DFT results

- perovskite-type SrZrO3 in which hafnium replaces 4 of the zirconium atoms in 8 formula units, one SQS supercell relaxed to zero stress, P-1 symmetry: r2SCAN+rVV10 (remark: not checked against measurements) largest oxygen shift from the ideal position 0.46 Å